Simulation summary

GaInO4Zn (space group P2/m), Os at the Ga position, Ga and Zn ordered in rows, charge +2, spin 1/2, about Cs symmetry, nucleus: Os with 5 O at 1.82 to 2.06 Å, part of the defect and with the most spin / r2SCAN on HSE06 geometries (remark: transition-metal guests' couplings missed their lab check; the orbital term is left out, and may be large; the isotropic part lacks core polarization; in a test radical the isotropic part was over 25% off the all-electron value) / axial ¹⁸⁹Os hyperfine coupling b (A∥ = a + 2b): -72.8 MHz